Calculated properties

amorphous In-Ga-Zn oxide (In:Ga:Zn = 4:1:1), Zn atom (neighbours O at 1.93, 1.98, 2.01 and 2.08 Å; H at 1.70 Å; nearest metal In at 2.92 Å; 1.7 Å from the defect) at interstitial H (charge 0; as H on metal; nearest metals Zn at 1.7 Å, In at 2.5 Å, In at 2.7 Å, Zn at 2.9 Å and In at 3.1 Å) by LAK on r2SCAN geometries (remark: a learned potential made the glass; the structure isn't a minimum in HSE06; the isotropic part lacks core polarization; this form is never the stable one in HSE06) => a_iso(⁶⁷Zn) -57.6 MHz, principal value of A(⁶⁷Zn) with the smallest magnitude -41.7 MHz, intermediate-magnitude principal value of the ⁶⁷Zn hyperfine tensor -56.2 MHz, ⁶⁷Zn HFC tensor principal value of greatest magnitude -75.0 MHz
Cu (Fm-3m, #225), exchange of a solute V atom with a neighboring Cu vacancy, jump vector (0, 0.5, 0.5) in fractional coordinates, jump length 2.53 Å by PBEsol + a wind-force scattering model (remark: the same calculation in r2SCAN missed its lab check; the functionals differ widely; not relaxed in its magnetic state) => wind effective charge–resistivity product K for current along the hop direction (negative if the atom is pushed with the electrons) -555 micro-ohm cm
[SrF(H2O)7]+ (solvent: water), distorted square antiprismatic, singlet by B3LYP-D4/C-PCM with no outer waters => length of the Sr–F bond 2.393 Å, distance from Sr to the nearest coordinated water oxygen 2.615 Å, largest Sr–O_w bond distance 2.848 Å
WC (P-6m2, #187), Na diffusing by the vacancy mechanism, on the W sublattice, in a pair with one W vacancy by PBEsol on r2SCAN geometries (remark: not checked against measurements; activation energies built on it missed their lab check) => E_m in the (001) plane 3.82 eV, upper bound on the 3D migration barrier 4.32 eV, energy of the highest solute–vacancy exchange transition state above the lowest-energy solute–vacancy pair 1.18 eV
C interstitial at SiO2/4H-SiC interfaces on the two polar faces, 2.2 Å into amorphous SiO2 from interface 2 (C face, (000-1), of 4H-SiC), bonded to 2 O + 1 Si at charge +2 and to 1 O + 2 Si at charge -2 by HISS (remark: one site in one model; one charge is only metastable; the same calculation in HSE06 missed its lab check) => defect level (-1/-2) above E_V of 4H-SiC 4.72 eV
an extra Al atom in organosilicate glass (SiCOH) with one methyl group to three Si, charge +1, Fermi level at mid-gap, mean over cells' lowest sites by HSE06 on r2SCAN geometries (remark: not checked against measurements; the glass is a bond-switching model) => solution energy with a gas-phase Al atom as reference -2.86 eV
AlN, Ir-for-Al substitution, lowest-energy configuration for each charge state by HSE06 (remark: not checked against measurements) => relaxation volume of the defect with charge 0 5.3 Å³, biaxial strain coefficient of the formation energy, (001) plane, tensile strain positive, charge state q = 0 -224 meV/%, formation energy change per unit tensile strain under [100] uniaxial stress, defect charge 0 -79 meV/%
gas-phase reaction Mo(NtBu)2(NMe2)2 + SiH4 → Mo(NtBu)2H(NMe2) + SiH3(NMe2) by ωB97M-V (remark: not checked against measurements; a lower saddle may have been missed) => ΔH‡ (298 K), one step, relative to separated reactants 41.7 kJ mol⁻¹, one-step Gibbs free energy barrier at 298 K and 1 bar relative to the separated reactants 96 kJ mol⁻¹, one-step Gibbs free energy barrier at 500 K and 1 bar relative to the separated reactants 132 kJ mol⁻¹, one-step Gibbs free energy barrier at 700 K and 1 bar relative to the separated reactants 168 kJ mol⁻¹, entropic term ΔS‡ of the one-step barrier at 298 K and 1 bar, measured from separated reactants -182 J/(mol K)
Ir(111) clean surface, reaction Me* + H* → CH4 (ligand's removal by adsorbed hydrogen; following CH4 → Me* + H*), A = 1.02 nm² per surface cell by RPBE//r2SCAN+rVV10 (remark: not checked against measurements) => net reaction energy to the desorbed, separated products -0.48 eV, reaction energy to the adsorbed products, before desorption -0.35 eV, energy cost of desorbing the gaseous product from the surface -0.14 eV
the gas-phase reaction CoCp(CO)(NMe3) → CoCp(CO) + NMe3 by a collision-limit estimate on PBE0-D3(BJ) (remark: not checked against measurements; a ground state's spin is unsure; at the collision or kT/h limit) => common logarithm of an upper bound on the high-pressure-limit rate constant in s⁻¹ at 400 °C 13.1
the gas-phase reaction cyclo[C(CH3)(SiH3)CHCHCHCH] → MeCp + SiH3 by ωB97M(2)//PBE0-D3(BJ) => enthalpy change for the reaction at 298 K 284.5 kJ mol⁻¹
AlRu (Pm-3m, #221), C diffusing interstitially by RPBE + harmonic transition-state theory on rescaled r2SCAN geometries and vibrations (remark: not checked against measurements) => log10 diffusivity (m²/s, T = 100 °C) -27.1, log10 diffusivity (m²/s, T = 400 °C) -17.8, log10 diffusivity (m²/s, T = 800 °C) -13.4, effective activation energy of diffusivity, −k_B d(ln D)/d(1/T), at 400 °C 1.56 eV, log₁₀[D₀/(m² s⁻¹)] at 400 °C -6.2
F_O defect in a-In-Ga-Zn-O with a cation ratio of In:Ga:Zn = 1:3:6, O site, host distances d(O–Zn) = 1.92, 1.97 Å, d(O–Ga) = 2.03 Å, d(O–In) = 2.23 Å, E_F = E_CBM, μ = ½E(F2) and ½E(O2) by HSE06 (remark: a learned potential made the glass; not checked against measurements; one site in one model; the ion has left its site, so it's more like an interstitial near a neutral vacancy) => E_f (q = -1) 0.29 eV
gaseous In(dmap)3, dmap: 1-dimethylamino-2-propoxo by PBE0-D3(BJ) => dipole moment of the molecule, μ 3.25 D, HOMO eigenvalue -6.14 eV, computed E_gap (HOMO-LUMO) 5.85 eV, vibrational zero-point energy 1359.7 kJ mol⁻¹, standard molar entropy at 298 K 741 J/(mol K), harmonic vibrational frequency of the most intense IR band 3002 cm-1
gas-phase reaction Si(SiMe3)(OMe)3 → Si(OMe)3 + SiMe3 by ωB97M(2)//PBE0-D3(BJ) => BDE at 298 K 343.6 kJ mol⁻¹
InF3(01-12) facet, reaction In* + F* + H(Me2amd)(g) → In(Me2amd)* + HF(g) (Me2amd = N,N'-dimethylacetamidinate) at a top In atom (originally bonded to 6 F), surface area of 1.17 nm² per cell by r2SCAN+rVV10 (remark: not checked against measurements) => ligand uptake energy (negative = exothermic) -0.74 eV
gas-phase dissociative ionization e⁻ + Si(NMe2)3(NEtMe) → Si(NMe2)3⁺ + NEtMe + 2 e⁻ by ωB97M-V//ωB97X-D3(BJ) (remark: not checked against measurements) => E_th (thermochemical, 0 K) 9.09 eV
Pca2₁ HfO2 with 6.25% Ti on the cation sites, single-domain (001) epitaxial film at -1% in-plane biaxial strain, single Hf30Ti2O64 SQS, 1 ∥ long axis, 3 ∥ polarization defined relative to the fluorite phase by LDA (remark: not checked against measurements) => stiffness tensor element c44 96 GPa, stiffness tensor element c55 104 GPa, stiffness tensor element c66 152 GPa
reaction SeH(NH2)(g) + e⁻ → Se(NH2)⁻(g) + H(g) by CCSD(T)//ωB97X-D3(BJ) (remark: not checked against measurements) => E_th (thermochemical, 0 K) 1.43 eV
Si, C interstitial neighboring a substitutional Sb impurity, charge +2, spin 1/2, about Cs symmetry, nucleus: Si with 1 C at 1.77 Å and 2 Si at 2.29 Å, 1.77 Å from the atom with the most spin by HSE06 (remark: the isotropic part lacks core polarization) => eigenvalue of A(²⁹Si) closest to zero 37.9 MHz, ²⁹Si A-tensor principal component of second-largest magnitude 38.0 MHz, largest-magnitude principal value of the ²⁹Si hyperfine tensor 38.6 MHz
amorphous ternary oxide containing gallium and zinc in a mole ratio of 5 to 1, Ga atom (with a share of the trapped electrons; neighbours O at 1.88, 1.92 and 1.94 Å; nearest metal Ga at 2.41 Å; 3.23 Å from the defect) at interstitial H (charge -1; as a hydroxyl; nearest metals Ga at 2.3 Å, Ga at 2.4 Å, Ga at 2.4 Å, Ga at 2.9 Å and Ga at 3.0 Å) by r2SCAN (remark: a learned potential made the glass; metals trap two of the electrons, and in HSE06 such forms are almost never as stable as charge +1) => Δn_s in the atomic sphere relative to the same atom without the defect 0.16
one hafnium atom on free-standing monolayer 1H-MoSe2 with one molybdenum vacancy by r2SCAN+rVV10 (remark: not checked against measurements; leaving the opening costs more) => ΔE‡ for passage through the sheet from the most stable site 6.72 eV
amorphous indium gallium zinc oxide with an atomic ratio of In:Ga:Zn = 1:3:2, In atom (bonded to 5 O at 2.03 to 2.25 Å), defect-free, melt-quenched sample 5 by r2SCAN (remark: such values missed their lab check, which had only other elements; a learned potential made the glass) => quadrupole coupling constant C_Q of ¹¹⁵In -181 MHz, electric field gradient asymmetry parameter 0.79
gas-phase reaction Si(CH3)3(N(CH3)2) + SiH3NHSiH3 → Si(CH3)3(N(SiH3)2) + HN(CH3)2, second reactant: a molecular model of an imide bridge; surface modeled: silicon nitride by transition-state theory with Eckart tunneling on ωB97M-V//ωB97X-D3(BJ) (remark: not checked against measurements) => log10 k_HPL at 100 °C (k in cm³/molecule/s) -31.9, log10 k_HPL at 200 °C (k in cm³/molecule/s) -28.7, log10 k_HPL at 300 °C (k in cm³/molecule/s) -26.6, log10 k_HPL at 400 °C (k in cm³/molecule/s) -25.2
gas-phase ligand-exchange reaction MoF6 + SiCl4 → MoClF5 + SiCl3F by ωB97X-D3(BJ) => ΔS_rxn at 298 K and 1 bar 25.4 J/(mol K), ΔZPE_rxn 0.3 kJ mol⁻¹
NiCl2(10-14) + 1 NiCl2 unit, reaction Ni* + 2 Cl* + 2 pyridine(g) → NiCl2(py)2(g) (py = pyridine) at the added Ni atom (originally bonded to 4 Cl), surface area of 1.44 nm² per cell by r2SCAN+rVV10 (remark: not checked against measurements; a structure isn't fully relaxed; another spin state is close in energy) => overall reaction energy, normalized per atom removed -1.25 eV
amorphous InGaZnO4 of low density (4.75 g/cm³), Ga atom (bonded to 4 O; 3.48 Å from the defect) at an O vacancy holding one H (charge -1; as H on metal; the missing O was bonded to 1 In, 1 Ga and 2 Zn; nearest metals Zn at 1.7 Å, Ga at 2.0 Å, Zn at 2.3 Å, In at 2.5 Å and Zn at 3.2 Å) by r2SCAN (remark: such values missed their lab check; a learned potential made the glass; it may ionize in a larger cell; metals trap two of the electrons, and in HSE06 such forms are almost never as stable as charge +1) => ⁷¹Ga quadrupole coupling constant (C_Q) 25.7 MHz, electric field gradient asymmetry parameter 0.49
AlCl3 on clean TiN(100), not dissociated, surface concentration 0.86E14 cm-2 by r2SCAN+rVV10 => shortest interfacial Cl-Ti bond, adsorbate Cl to substrate Ti 2.64 Å, shortest interfacial Al-N bond, adsorbate Al to substrate N 1.86 Å, largest Δd(Al-Cl) on adsorption 0.106 Å
NH2* → NH* + H* on the Mo/N-terminated β-Mo2N(001) surface by harmonic transition-state theory on r2SCAN+rVV10//rev-vdW-DF2 (remark: the same calculation in rev-vdW-DF2 missed its lab check on barriers) => log10 of the forward rate constant in s⁻¹ at 200 °C 1.5, log10 of the forward rate constant in s⁻¹ at 300 °C 3.5, log10 of the forward rate constant in s⁻¹ at 400 °C 5.0, base-10 logarithm of the per-site reverse rate constant in s⁻¹ at 300 °C and unit coverages 0.4
dried non-crystalline SiO2 with strained, surface-exposed Si and free OH at an areal density of 1.4 nm⁻², C atom (in C4F6; bonded to 2 F and C, and to O of the surface) of reacted hexafluorobutadiene (inserted into a surface Si-O bond), adsorbate coverage of 0.69 per nm² by PBEsol ΔSCF on r2SCAN+rVV10 geometries (remark: not checked against measurements; one small patch, and a learned potential made the glass; the surface is metastable, as it has a lower form; other products may be lower) => ΔE_B(C 1s) relative to C coordinated by 2 F and one C in C4F6 gas 1.12 eV
Al(C2H5)3Cl(ads) on Al-terminated CuAl2(001), θ phase by optB88-vdW//rev-vdW-DF2 (remark: the same calculation in rev-vdW-DF2 missed its lab check) => formation energy relative to Al(s), CH4(g), HCl(g) and H2(g) 1.21 eV
the aqueous equilibrium [Cd(HO2)(H2O)5]⁺ + HO2⁻ ⇌ [Cd(HO2)2(H2O)4] + H2O, ligand, in any protonation state: peroxide by ωB97M-V/SMD//B3LYP-D4 with no outer waters (remark: this method missed its lab check; the method's mean absolute error on like measurements is 8.1 log units; a structure keeps a stray imaginary mode) => base-10 logarithm of the binding constant K at 25 °C 6.7, standard free energy of reaction (ΔG°_r, 25 °C) -38.2 kJ mol⁻¹